Calculations on subsurface interstitial O under the stepped Rh(211) surface (the most weakly bound atom of an adsorbed layer of 5.6 O atoms/nm² (4 per cell), with the others left on the surface, most stable site 2.15 to 4.3 Å deep) with RPBE on rescaled rev-vdW-DF2 geometries (remark: the same calculation in rev-vdW-DF2 missed its lab check on pure metals) yield an energy referenced to oxygen adsorbed on the surface of 2.75 eV.